Computed values

| Compound | Space group | System | Theory | Remark | Result |
|---|---|---|---|---|---|
| amorphous phase of SiO₂ | - | one triplet O2 molecule, at one cell's lowest site, centred 3.11 Å from the nearest atom of the undisturbed glass, closest contact O to O 3.08 Å | PBE0-D3(BJ) on r2SCAN+rVV10 geometries | not checked against measurements; a learned potential made the glass; the search can miss sites where the gas takes an electron or reacts | incorporation energy relative to the isolated gas species (negative if bound) -0.22 eV |
| tetragonal WSi₂ (tungsten disilicide) | I4/mmm, no. 139 | substitutional Au impurity at the W site (Au_W) | optB86b-vdW on r2SCAN geometries | not checked against measurements; may not be converged with the cell's size | Au impurity formation energy, referenced to bulk Au and bulk W 3.66 eV |
| NiAl | Pm-3m | Ge on Al's site, rich limits set by the pure elements or spontaneous vacancies, ignoring other compounds | DFT (r2SCAN) | not checked against measurements | defect formation energy of dissolved Ge, Ni-rich chemical potentials, bulk Ge reference -0.17 eV; defect formation energy of dissolved Ge, Al-rich chemical potentials, bulk Ge reference 0.88 eV |
| Cu atom dissolved interstitially in amorphous SiOCN with 11% H content | - | charge -1, Fermi level at mid-gap, mean over cells' lowest sites | r2SCAN+rVV10 on r2SCAN geometries | not checked against measurements; the glass is a bond-switching model | insertion energy relative to bulk Cu 2.19 eV; solution energy relative to a free Cu atom -1.95 eV |
| orthorhombic MoN (molybdenum mononitride) | Pnma, no. 62 | interstitial Ag atom (Agᵢ) | DFT (r2SCAN) | not checked against measurements; the perfect host can distort, which makes this less sure; it pushes an atom of N off its site | E_sol(Ag) vs. bulk Ag 10.07 eV |
| AuAl2 | Fm-3m | F trapped at a vacancy of Au, F next to 2 Al, including the vacancy's formation, F taken from F2 gas, removed Au referred to the pure element | RPBE on rescaled r2SCAN geometries | not checked against measurements | solution energy without ZPE correction -0.50 eV; solution energy including r2SCAN zero-point energy -0.48 eV |
| a-SiOCN containing 11 at.% H (Si₄₀O₄₀N₁₈C₁₀H₁₄ cell) | - | one N2 molecule, at one cell's lowest site, centred 2.78 Å from the nearest atom of the undisturbed glass, closest contact N to H 2.70 Å | PBE0-D3(BJ) on r2SCAN+rVV10 geometries | not checked against measurements; the glass is a bond-switching model; for the intact gas, which may also react with the glass | incorporation energy relative to the isolated gas species (negative if bound) -0.27 eV |
| Cu atom dissolved interstitially in amorphous GeO₂ | - | charge +1, Fermi level at mid-gap, mean over cells' lowest sites | r2SCAN+rVV10 on r2SCAN geometries | not checked against measurements; a learned potential made the glass | insertion energy relative to bulk Cu 0.26 eV; solution energy relative to a free Cu atom -3.87 eV |
| cubic WN (tungsten mononitride) | Pm-3m, no. 221 | substitutional Al impurity at the N site (Al_N) | DFT (r2SCAN) | not checked against measurements | Al impurity formation energy, referenced to bulk Al and N₂ 1.15 eV |
| interstitial Mg atom in low-density a-SiO₂ | - | charge +1, Fermi level at mid-gap, mean over cells' lowest sites | DD-PBE0 on r2SCAN geometries | not checked against measurements; the glass is a bond-switching model | solution energy relative to a free Mg atom -1.41 eV |
| amorphous SiO₂ network averaging 1/6 OH group per Si atom (model stoichiometry Si₃₆O₇₅H₆) | - | one CO2 molecule, at one cell's lowest site, centred 2.77 Å from the nearest atom of the undisturbed glass, closest contact O to H 2.69 Å | rev-vdW-DF2 on r2SCAN+rVV10 geometries | not checked against measurements; the glass is a bond-switching model | incorporation energy relative to the isolated gas species (negative if bound) -0.31 eV |
| cubic Rh (rhodium metal) | Fm-3m, no. 225 | S bound to a monovacancy, S next to 8 Rh, including the vacancy's formation, S taken from S2 gas | RPBE on rescaled r2SCAN geometries | not checked against measurements | solution energy without ZPE correction 0.66 eV; solution energy including r2SCAN zero-point energy 0.67 eV |
| titanium nitride | No. 225 | substitutional silver impurity at the nitrogen site | DFT (r2SCAN) | not checked against measurements | Ag impurity formation energy, referenced to bulk Ag and N₂ 9.09 eV |
| tetragonal TiAl₃ (titanium trialuminide) | I4/mmm, no. 139 | substitutional Ir impurity at the Ti site (Ir_Ti) | optB86b-vdW on r2SCAN geometries | not checked against measurements | Ir impurity formation energy, referenced to bulk Ir and bulk Ti 0.17 eV |
| TiAlN2 | I41/amd | Zn on Ti's site, an ordered alloy | DFT (r2SCAN) | not checked against measurements | Zn impurity formation energy, referenced to bulk Zn and bulk Ti 3.33 eV |
| an extra Cu atom in amorphous InGaZnO4 | - | charge +2, Fermi level at mid-gap, mean over cells' lowest sites | PBEsol on r2SCAN geometries | not checked against measurements; a learned potential made the glass | insertion energy relative to bulk Cu -0.71 eV; solution energy relative to a free Cu atom -4.79 eV |
| orthorhombic TiSi₂ (titanium disilicide) | Fddd, no. 70 | substitutional Co impurity at the Ti site (Co_Ti) | DFT (r2SCAN) | not checked against measurements | Co impurity formation energy, referenced to bulk Co and bulk Ti 2.14 eV |
| phosphosilicate glass with one P to eight Si (modelled as Si32P4O74) | - | one HCl molecule, at one cell's lowest site, centred 3.03 Å from the nearest atom of the undisturbed glass, closest contact H to O 1.78 Å | rev-vdW-DF2 on r2SCAN+rVV10 geometries | not checked against measurements; the glass is a bond-switching model; for the intact gas, which may also react with the glass | incorporation energy relative to the isolated gas species (negative if bound) -0.43 eV |
| tetragonal IrO₂ (iridium dioxide) | P4₂/mnm, no. 136 | substitutional Ru impurity at the Ir site (Ru_Ir), rich limits set by the pure elements or spontaneous vacancies, ignoring other compounds | PBEsol on r2SCAN geometries | not checked against measurements | defect formation energy of dissolved Ru, Ir-rich chemical potentials, bulk Ru reference -0.80 eV; defect formation energy of dissolved Ru, O-rich chemical potentials, bulk Ru reference -3.45 eV |
| single In interstitial in amorphous SiOₓ, x = 1.5 | - | charge 0, mean over cells' lowest sites | DFT (r2SCAN) | not checked against measurements; the glass is a bond-switching model | insertion energy relative to bulk In 1.61 eV; solution energy relative to a free In atom -0.78 eV |
| cubic HfN (hafnium mononitride) | Fm-3m, no. 225 | bound F–vacancy pair, with the vacancy on the Hf site,, F next to 3 Hf and 4 N, including the vacancy's formation, F taken from F2 gas, removed Hf referred to the pure element | PBEsol on rescaled r2SCAN geometries | not checked against measurements | solution energy without ZPE correction 1.10 eV; solution energy including r2SCAN zero-point energy 1.15 eV |
| Ru atom dissolved interstitially in amorphous GeSe₂ | - | charge +3, Fermi level at mid-gap, mean over cells' lowest sites | DFT (r2SCAN) | not checked against measurements; a learned potential made the glass; the guest binds to a flaw of the glass in some cells; charge or spin leaves the guest in some cells | insertion energy relative to bulk Ru 2.22 eV; solution energy relative to a free Ru atom -4.05 eV |
| H-free a-SiO_xC_y with 9 at.% C (cell composition Si₄₂C₁₀O₆₄) | - | one Cl2 molecule, at one cell's lowest site, centred 3.33 Å from the nearest atom of the undisturbed glass, closest contact Cl to O 2.76 Å | rev-vdW-DF2 on r2SCAN+rVV10 geometries | not checked against measurements; the glass is a bond-switching model; for the intact gas, which may also react with the glass | incorporation energy relative to the isolated gas species (negative if bound) -0.56 eV |
| orthorhombic Mo₂C (dimolybdenum carbide) | Pbcn, no. 60 | interstitial Al atom (Alᵢ) | RPBE on r2SCAN geometries | not checked against measurements | E_sol(Al) vs. bulk Al 4.45 eV |
| B- and P-doped silica glass with B:P:Si = 3:2:14 (simulated as Si₂₈B₆P₄O₇₅) | - | one He atom, at one cell's lowest site, centred 3.15 Å from the nearest atom of the undisturbed glass, closest contact He to O 3.16 Å | rev-vdW-DF2 on r2SCAN+rVV10 geometries | not checked against measurements; the glass is a bond-switching model | incorporation energy relative to the isolated gas species (negative if bound) -0.06 eV |
| La atom dissolved interstitially in amorphous Si₂N₂O | - | charge +3, Fermi level at mid-gap, mean over cells' lowest sites | DD-PBE0 on r2SCAN geometries | not checked against measurements; a learned potential made the glass; the guest binds to a flaw of the glass in some cells | solution energy relative to a free La atom -4.76 eV |
| Li atom dissolved interstitially in amorphous Al₂O₃ | - | charge +1, Fermi level at mid-gap, mean over cells' lowest sites | DD-PBE0 on r2SCAN geometries | not checked against measurements; a learned potential made the glass | solution energy relative to a free Li atom -4.15 eV |
| hexagonal Ti₂AlC | P6₃/mmc, no. 194 | substitutional Cu impurity at the Ti site (Cu_Ti) | RPBE on r2SCAN geometries | not checked against measurements | Cu impurity formation energy, referenced to bulk Cu and bulk Ti 3.13 eV |
| amorphous phase of Si₂N₂O | - | one N2 molecule, at one cell's lowest site, centred 2.62 Å from the nearest atom of the undisturbed glass, closest contact N to N 2.71 Å | r2SCAN on r2SCAN+rVV10 geometries | not checked against measurements; a learned potential made the glass; for the intact gas, which may also react with the glass | incorporation energy relative to the isolated gas species (negative if bound) 0.59 eV |
| trigonal Ta₂C (tantalum hemicarbide) | P-3m1, no. 164 | substitutional Al impurity at the C site (Al_C), rich limits set by the pure elements or spontaneous vacancies, ignoring other compounds | PBEsol on r2SCAN geometries | not checked against measurements | defect formation energy of dissolved Al, Ta-rich chemical potentials, bulk Al reference 4.58 eV; defect formation energy of dissolved Al, C-rich chemical potentials, bulk Al reference 6.58 eV |
| cubic Pd (palladium) | Fm-3m, no. 225 | interstitial S atom (Sᵢ), most stable site, S next to 6 Pd, S taken from S2 gas | DFT (r2SCAN) | not checked against measurements; run without spin, though r2SCAN would give the crystal moments | solution energy without ZPE correction -0.48 eV; zero-point-corrected energy of solution ΔE_sol -0.43 eV |
| cubic ZrN (zirconium mononitride) | Fm-3m, no. 225 | substitutional Ru impurity at the N site (Ru_N), rich limits set by the pure elements or spontaneous vacancies, ignoring other compounds | optB86b-vdW on r2SCAN geometries | not checked against measurements | defect formation energy of dissolved Ru, Zr-rich chemical potentials, bulk Ru reference 3.68 eV; defect formation energy of dissolved Ru, N-rich chemical potentials, bulk Ru reference 6.49 eV |